| compound | system | functional | remark | result |
|---|---|---|---|---|
| amorphous InGaO_x (In/Ga = 1/5) | Ga atom (bonded to 4 O at 1.82 to 1.89 Å) (the 4th highest in coupling of 4 such), quenched, defect-free, sample ID 4 | LAK on r²SCAN geometries | such values missed their lab check; a learned potential made the glass | ⁷¹Ga NMR quadrupolar coupling parameter C_Q -11.5 MHz |
| hexagonal lanthana | gold on the lanthanum site | HSE06 | a further charge may be stable | minimum stable charge q_min -4 e |